Calculated properties

H at an interstitial site in a-InGaZnO₄, simulation cell of 168 atoms, sample ID 6 | HSE06 + transition-state theory with r²SCAN prefactors (remark: a learned potential made the glass; the activation energy is too high, to judge by measurements) | diffusion activation energy of the defect (charge state +1, 100–400 °C) 1.35 eV | log10 D_0 (cm²/s), q = +1, 100–400 °C -1.6
gaseous ZrF3(NH3), name: amminetrifluorozirconium | ωB97M-V//ωB97X-D3(BJ) (remark: not checked against measurements) | AEA 0.51 eV
Gd-doped monoclinic HfO₂ (P21/c) with Gd on 6.25% of cation sites and charge-compensating vacancies on 1.56% of O sites, film constrained in plane to the (001) net of the polar phase, biaxially strained by -1%, own lowest-energy orientation, alloy modeled by one Hf₃₀Gd₂O₆₃ SQS | r²SCAN+rVV10 | Gd effective coordination number 6.7 | mean bond length at Gd sites 2.277 Å | Hf effective coordination number 6.6 | mean bond length at Hf sites 2.113 Å | O effective coordination number 3.4 | mean bond length at O sites 2.119 Å
gaseous MoF3⁺, triplet, cation of: molybdenum trifluoride | ωB97X-D3(BJ) | harm. freq. (mode 1/6, ascending) 67 cm⁻¹ | harm. freq. (mode 2/6, ascending) 74 cm⁻¹ | harm. freq. (mode 3/6, ascending) 193 cm⁻¹ | harm. freq. (mode 4/6, ascending) 727 cm⁻¹ | harm. freq. (mode 5/6, ascending) 793 cm⁻¹ | harm. freq. (mode 6/6, ascending) 845 cm⁻¹